Simulation summary

At the DFT-r2SCAN level, V2TiZr2N5 [R3m, #160] (-0.75% uniaxial strain along [0001]) shows a unit cell dimension a of 3.100 Å, a cell parameter along the c axis of 36.70 Å, a ρ of 6.560 g/cm³, a mean nearest-neighbor separation of 2.142 Å, a shortest V–neighbor distance in the first coordination shell of 2.110 Å and a d_max from V to its first coordination shell of 2.135 Å.
According to DFT-r2SCAN, TaTi3Co12 [Immm] (at 1.5 GPa) (remark: doubtful) has a unit cell dimension a of 4.973 Å, a b of 7.660 Å, a cell parameter along the c axis of 9.953 Å, a ρ of 9.037 g/cm³, a mean nearest-neighbor separation of 2.473 Å and a shortest Ti–neighbor distance in the first coordination shell of 2.465 Å.
According to r2SCAN+D3(BJ), Mo2Re2S7Se [P3m1, #156] (at 1.5 GPa) has a unit cell dimension a of 3.192 Å, a cell parameter along the c axis of 23.93 Å, a ρ of 6.821 g/cm³, a mean nearest-neighbor separation of 2.398 Å, a shortest Re–neighbor distance in the first coordination shell of 2.371 Å and a d_max from Re to its first coordination shell of 2.389 Å.
According to DFT-r2SCAN, Au9InSn2 [P-6m2] (-1.5% biaxial strain in the (0001) plane) has a unit cell dimension a of 3.538 Å, a cell parameter along the c axis of 22.76 Å, a ρ of 14.30 g/cm³, a mean nearest-neighbor separation of 2.782 Å, a shortest Sn–neighbor distance in the first coordination shell of 2.804 Å and a d_max from Sn to its first coordination shell of 2.807 Å.